Computed values

Compound; Symmetry; Case; Theory; Ionization energy [eV]
YPbPSe; P4/mmm; (110) surface, 5.9 Å film; DFT (PBE); 3.49